Relaxed structures from a DFT study of Cl2 adsorbed on bare hexagonal La2O3(0001)

They can include metastable forms and reference structures, such as a clean host or a free molecule. Learned potentials proposed many of the starting structures, and made any amorphous part.

A slab (Cl2La36O54), relaxed in r2SCAN+rVV10 with the first 45 atoms held:
92
Lattice="11.7859 0 0 -5.893 10.2069 0 0 0 27" pbc="T T F"
O 1.963 1.134 5
O 5.891 1.134 5
O 9.82 1.134 5
O -0.001 4.536 5
O 3.927 4.536 5
O 7.856 4.536 5
O -1.966 7.938 5
O 1.963 7.938 5
O 5.891 7.938 5
La -0.001 2.267 5.603
La 3.928 2.267 5.603
La 7.856 2.267 5.603
La -1.965 5.67 5.603
La 1.963 5.67 5.603
La 5.892 5.67 5.603
La -3.93 9.072 5.603
La -0.001 9.072 5.603
La 3.928 9.072 5.603
O 3.926 0 7.106
O 7.855 0 7.106
O 11.784 0 7.106
O 1.962 3.402 7.106
O 5.891 3.402 7.106
O 9.819 3.402 7.106
O -0.002 6.805 7.106
O 3.926 6.805 7.106
O 7.855 6.805 7.106
La 1.96 1.131 8.585
La 5.888 1.131 8.585
La 9.817 1.131 8.585
La -0.005 4.533 8.585
La 3.924 4.533 8.585
La 7.853 4.533 8.585
La -1.969 7.936 8.585
La 1.96 7.936 8.585
La 5.888 7.936 8.585
O -0.004 2.265 9.241
O 3.924 2.265 9.241
O 7.853 2.265 9.241
O -1.968 5.668 9.241
O 1.96 5.668 9.241
O 5.889 5.668 9.241
O -3.933 9.07 9.241
O -0.004 9.07 9.241
O 3.924 9.07 9.241
O 5.874 1.132 11.009
O 1.95 1.156 11.032
O 3.935 4.529 10.975
O 7.841 4.547 11.005
O -1.96 7.933 11.005
O 5.863 7.928 11.024
O 9.841 1.119 11.086
O 0.007 4.529 11.077
O 1.967 7.928 11.074
La -0.001 2.265 11.729
La 3.934 2.285 11.663
La 7.848 2.27 11.72
La 2.007 5.641 11.677
La -1.99 5.665 11.669
La 5.878 5.652 11.664
La -3.939 9.07 11.667
La -0.011 9.089 11.669
La 3.928 9.066 11.724
O 7.69 0.031 13.144
O 2.11 3.41 13.108
O 5.896 3.393 13.143
O 9.692 3.536 13.139
O 3.986 6.684 13.11
O -0.094 6.849 13.241
O -3.918 6.907 13.23
O -5.716 10.08 13.179
O -2.054 10.142 13.233
La 2.007 1.207 14.575
La -0.044 4.618 14.62
La 1.872 7.929 14.622
La 5.843 7.863 14.585
La 5.91 1.122 14.696
La 3.928 4.531 14.666
La 7.872 4.519 14.697
La -1.935 7.915 14.684
La 9.84 1.112 14.866
O 0.019 2.351 14.885
O 3.859 9.002 14.938
O 1.945 5.675 15.209
O 3.932 2.266 15.26
O 7.852 2.264 15.285
O -1.974 5.691 15.329
O 5.892 5.66 15.255
O -0.028 9.063 15.323
O -3.887 9.044 15.646
Cl -5.192 9.812 16.68
Cl 10.501 0.776 17.68

A slab (Cl2La36O54), relaxed in r2SCAN+rVV10 with the first 45 atoms held:
92
Lattice="11.7859 0 0 -5.893 10.2069 0 0 0 27" pbc="T T F"
O 1.963 1.134 5
O 5.891 1.134 5
O 9.82 1.134 5
O -0.001 4.536 5
O 3.927 4.536 5
O 7.856 4.536 5
O -1.966 7.938 5
O 1.963 7.938 5
O 5.891 7.938 5
La -0.001 2.267 5.603
La 3.928 2.267 5.603
La 7.856 2.267 5.603
La -1.965 5.67 5.603
La 1.963 5.67 5.603
La 5.892 5.67 5.603
La -3.93 9.072 5.603
La -0.001 9.072 5.603
La 3.928 9.072 5.603
O 3.926 0 7.106
O 7.855 0 7.106
O 11.784 0 7.106
O 1.962 3.402 7.106
O 5.891 3.402 7.106
O 9.819 3.402 7.106
O -0.002 6.805 7.106
O 3.926 6.805 7.106
O 7.855 6.805 7.106
La 1.96 1.131 8.585
La 5.888 1.131 8.585
La 9.817 1.131 8.585
La -0.005 4.533 8.585
La 3.924 4.533 8.585
La 7.853 4.533 8.585
La -1.969 7.936 8.585
La 1.96 7.936 8.585
La 5.888 7.936 8.585
O -0.004 2.265 9.241
O 3.924 2.265 9.241
O 7.853 2.265 9.241
O -1.968 5.668 9.241
O 1.96 5.668 9.241
O 5.889 5.668 9.241
O -3.933 9.07 9.241
O -0.004 9.07 9.241
O 3.924 9.07 9.241
O 1.986 1.125 11.029
O 9.809 1.127 11.006
O 7.87 4.535 11.007
O 0.003 4.559 11.029
O -1.979 7.93 10.975
O 5.898 7.949 11.007
O 5.88 1.124 11.075
O 3.901 4.52 11.085
O 1.949 7.933 11.075
La 0 2.268 11.668
La 3.922 2.263 11.728
La 7.86 2.285 11.669
La -1.977 5.685 11.664
La 1.957 5.666 11.727
La 5.894 5.67 11.72
La -0.051 9.043 11.677
La -3.922 9.053 11.664
La 3.944 9.066 11.669
O 6.059 3.438 13.141
O -0.144 6.811 13.11
O 7.842 6.795 13.144
O 4.042 6.929 13.141
O -2.031 10.078 13.111
O 7.937 0.046 13.241
O -0.016 0.103 13.231
O -1.883 3.336 13.231
O 1.774 3.293 13.178
La 2.003 1.054 14.581
La 5.978 1.122 14.621
La -0.05 4.609 14.581
La 1.996 8.017 14.621
La 9.782 1.111 14.685
La 7.829 4.524 14.696
La -1.973 7.934 14.666
La 5.869 7.92 14.696
O 3.988 2.2 14.912
La 3.897 4.519 14.873
O 1.934 5.756 14.914
O 0.009 9.078 15.214
O 7.874 2.259 15.325
O -1.978 5.669 15.256
O 5.887 5.667 15.29
O -3.937 9.061 15.257
O 3.929 9.091 15.324
O -0.054 2.237 15.639
Cl 1.255 2.991 16.68
Cl 3.242 4.138 17.686

A slab (Cl2La36O54), relaxed in r2SCAN+rVV10 with the first 45 atoms held:
92
Lattice="11.7859 0 0 -5.893 10.2069 0 0 0 27" pbc="T T F"
O 1.963 1.134 5
O 5.891 1.134 5
O 9.82 1.134 5
O -0.001 4.536 5
O 3.927 4.536 5
O 7.856 4.536 5
O -1.966 7.938 5
O 1.963 7.938 5
O 5.891 7.938 5
La -0.001 2.267 5.603
La 3.928 2.267 5.603
La 7.856 2.267 5.603
La -1.965 5.67 5.603
La 1.963 5.67 5.603
La 5.892 5.67 5.603
La -3.93 9.072 5.603
La -0.001 9.072 5.603
La 3.928 9.072 5.603
O 3.926 0 7.106
O 7.855 0 7.106
O 11.784 0 7.106
O 1.962 3.402 7.106
O 5.891 3.402 7.106
O 9.819 3.402 7.106
O -0.002 6.805 7.106
O 3.926 6.805 7.106
O 7.855 6.805 7.106
La 1.96 1.131 8.585
La 5.888 1.131 8.585
La 9.817 1.131 8.585
La -0.005 4.533 8.585
La 3.924 4.533 8.585
La 7.853 4.533 8.585
La -1.969 7.936 8.585
La 1.96 7.936 8.585
La 5.888 7.936 8.585
O -0.004 2.265 9.241
O 3.924 2.265 9.241
O 7.853 2.265 9.241
O -1.968 5.668 9.241
O 1.96 5.668 9.241
O 5.889 5.668 9.241
O -3.933 9.07 9.241
O -0.004 9.07 9.241
O 3.924 9.07 9.241
O 1.947 1.094 10.974
O 9.813 1.16 10.953
O -0.013 4.53 11.015
O 7.839 4.47 10.98
O 5.953 7.963 11.009
O 5.926 1.119 11.072
O -2.001 7.984 11.083
O 3.897 4.576 11.162
O 1.931 7.91 11.22
La 7.891 2.247 11.691
La -0.001 2.252 11.697
La 3.886 2.257 11.684
La -2.011 5.664 11.706
La 5.952 5.697 11.659
La 3.984 9.118 11.678
La 1.867 5.621 11.759
La -3.931 9.118 11.779
La -0.052 9.082 11.766
O 3.886 0.359 13.127
O 1.88 3.093 13.092
O 7.748 6.481 13.144
O 8.244 0.071 13.196
O 11.643 0.089 13.153
O -1.933 3.41 13.242
O -0.364 6.61 13.215
O 5.897 3.434 13.276
O 4.263 7.035 13.266
O 2.047 5.605 14.31
O 0.164 9.165 14.281
O -3.798 8.968 14.509
La 4.117 4.611 14.577
La 2.153 7.97 14.608
La 9.872 1.13 14.739
La 2.022 1.196 14.737
La 7.84 4.501 14.722
La 5.913 7.914 14.685
La 5.789 1.243 14.783
La -0.067 4.564 14.761
La -1.766 7.817 14.907
O 3.874 2.493 15.246
O 7.83 2.207 15.295
O 0.043 2.29 15.368
O -2.067 5.607 15.401
O 5.936 5.71 15.439
O 3.991 9.054 15.431
Cl 0.519 6.9 16.741
Cl -1.81 10.045 16.807

A slab (Cl2La36O54), relaxed in r2SCAN+rVV10 with the first 45 atoms held:
92
Lattice="11.7859 0 0 -5.893 10.2069 0 0 0 27" pbc="T T F"
O 1.963 1.134 5
O 5.891 1.134 5
O 9.82 1.134 5
O -0.001 4.536 5
O 3.927 4.536 5
O 7.856 4.536 5
O -1.966 7.938 5
O 1.963 7.938 5
O 5.891 7.938 5
La -0.001 2.267 5.603
La 3.928 2.267 5.603
La 7.856 2.267 5.603
La -1.965 5.67 5.603
La 1.963 5.67 5.603
La 5.892 5.67 5.603
La -3.93 9.072 5.603
La -0.001 9.072 5.603
La 3.928 9.072 5.603
O 3.926 0 7.106
O 7.855 0 7.106
O 11.784 0 7.106
O 1.962 3.402 7.106
O 5.891 3.402 7.106
O 9.819 3.402 7.106
O -0.002 6.805 7.106
O 3.926 6.805 7.106
O 7.855 6.805 7.106
La 1.96 1.131 8.585
La 5.888 1.131 8.585
La 9.817 1.131 8.585
La -0.005 4.533 8.585
La 3.924 4.533 8.585
La 7.853 4.533 8.585
La -1.969 7.936 8.585
La 1.96 7.936 8.585
La 5.888 7.936 8.585
O -0.004 2.265 9.241
O 3.924 2.265 9.241
O 7.853 2.265 9.241
O -1.968 5.668 9.241
O 1.96 5.668 9.241
O 5.889 5.668 9.241
O -3.933 9.07 9.241
O -0.004 9.07 9.241
O 3.924 9.07 9.241
O 1.957 1.093 10.968
O 9.773 1.154 11
O 0.008 4.53 11.035
O 7.847 4.483 10.977
O 5.934 7.966 10.996
O 5.886 1.111 11.105
O -1.974 7.983 11.056
O 3.902 4.565 11.193
O 1.962 7.906 11.151
La 0.003 2.241 11.708
La 3.859 2.261 11.678
La 7.852 2.282 11.68
La -1.992 5.677 11.701
La 5.968 5.712 11.652
La 0.002 9.042 11.744
La -3.916 9.09 11.744
La 3.995 9.102 11.661
La 1.875 5.64 11.766
O 1.921 3.063 13.118
O 7.784 6.558 13.069
O 8.093 0.031 13.201
O 11.592 0.111 13.163
O 3.803 0.196 13.186
O -0.276 6.721 13.154
O -1.904 3.428 13.264
O 5.978 3.405 13.272
O 4.264 7.096 13.273
O 0.374 9.302 14.285
O 2.084 5.641 14.4
O -3.683 9.123 14.376
La 4.145 4.635 14.497
La 5.971 7.979 14.628
La 7.894 4.576 14.708
La 2.263 7.954 14.709
La 9.94 1.202 14.788
La 2.061 1.337 14.814
La -0.027 4.614 14.765
La -1.652 7.894 14.808
La 5.896 1.357 14.866
O 3.958 2.553 15.287
O -2.018 5.713 15.33
O 7.907 2.281 15.366
O 0.056 2.366 15.447
O 5.964 5.774 15.357
O 4.093 9.117 15.451
Cl 0.493 6.985 16.758
Cl -1.755 10.041 16.787
